DFT results

PET-OMat-S (machine-learned potential) gives Ir substituting for Ru in Ru2FeAl [R-3m] (1 in 16) a substitution energy E_sub of -0.54 eV. PBEsol gives Ca-site Zr (Zr_Ca) in SrCa3Rh intermetallic [R-3m, #166] (substitution level 1/21) a substitution energy E_sub of 0.48 eV.